First-principles data

[RPBE//r2SCAN+rVV10] otherwise hydrogen-terminated Si(001) 2x1 surface, reaction SiH2CH3* + H* → SiH2* + CH4(g) (elimination from an adsorbed fragment; the group's CH3 leaves with the other site's H) at the two atoms of one dimer (Si-SiH2CH3 and Si-H), surface cell area 2.36 nm² (remark: not checked against measurements; may be too high, as the path was followed without spin): barrier height = 2.79 eV